DFT results

r2SCAN on r2SCAN+rVV10 geometries predicts that a surface Al atom (bonded to 6 Ni and 2 Al, and to N of the adsorbate; 0.4 Å above the adsorbate-free surface's top heavy atom; one of 2 alike) beside intact adsorbed Ti(NMe2)4 on bare, unpassivated (110) NiAl (surface concentration Γ = 1.08 nm⁻²) has a Bader charge of Al (ground state) of 1.81 e and a Bader charge of Al (with the core hole, counting its charge) of 0.44 e. r2SCAN on r2SCAN+rVV10 geometries gives an Al atom (in CH5AlN; bonded to N and C, and to 3 N of the surface) of the adsorbed product of the step N-AlMe2* + NH3 → N-AlMe(NH2)* + CH4 (earlier: AlMe3 monomer binds at N-H and loses Me as CH4) on β-Si3N4(0001) with 6.0 NH2 and 6.0 NH per nm² (coverage 0.67 per nm²) (remark: the product may have lower forms) a Bader charge of Al (ground state) of 2.40 e, a Bader charge of Al (with the core hole, counting its charge) of 2.60 e and an adsorbate's gain of Bader electrons with the core hole (which overstates the charge transfer) of 0.44.